interstitial O near the orthorhombic Hf₀.₅Zr₀.₅O₂(100)/amorphous SiO₂ interface (distance to interface 2 = 1.0 Å, in a-SiO₂, CN(O) = 1 at q = +2, CN(Hf) = 1 and CN(Si) = 1 at q = -2) was studied in hybrid DFT (HSE06) (remark: one site in one model; a metastable level; includes a wider rearrangement of the stack; the defect moves or rebonds away from this site; its depth differs with its charge; this method missed its lab check), where its E(0/-1) − EV, with EV of amorphous SiO₂ equals 3.09 eV, its conduction band minimum of amorphous SiO₂ minus the (0/-1) charge transition level equals 4.38 eV, its Fermi energy, from the orthorhombic Hf₀.₅Zr₀.₅O₂ VBM, at which charge states -1 and -2 are equally stable equals 1.52 eV, its E_CBM(orthorhombic Hf₀.₅Zr₀.₅O₂) − ε(-1/-2) equals 4.04 eV, its E(-1/-2) − EV, with EV of amorphous SiO₂ equals 2.00 eV and its conduction band minimum of amorphous SiO₂ minus the (-1/-2) charge transition level equals 5.47 eV. Within hybrid DFT (HSE06), a near-interface V_Ga for SiO₂ on polar-face Al₀.₂₅Ga₀.₇₅N (d = 5.8 Å from interface 1 on the Al₀.₂₅Ga₀.₇₅N side, metal-polar Al₀.₂₅Ga₀.₇₅N (0001) contacting SiO₂, 4×N coordination) (remark: one site in one model; the defect moves or rebonds away from this site; includes a wider rearrangement of the stack; not converged with the cell's size; an unsure charge correction; this method missed its lab check) is found to have an E(+3/0) − EV, with EV of amorphous SiO₂ of 1.89 eV and a conduction band minimum of amorphous SiO₂ minus the (+3/0) charge transition level of 5.59 eV. Within hybrid DFT (HSE06), an N vacancy near the SiO₂/polar-GaN interfaces (GaN (0001̄) N-face against SiO₂, interface 2, 5.9 Å into GaN, site bonded to 4 Ga) (remark: one site in one model; this method missed its lab check) is found to have an E(0/-1) − EV, with EV of amorphous SiO₂ of 4.10 eV and a conduction band minimum of amorphous SiO₂ minus the (0/-1) charge transition level of 3.37 eV.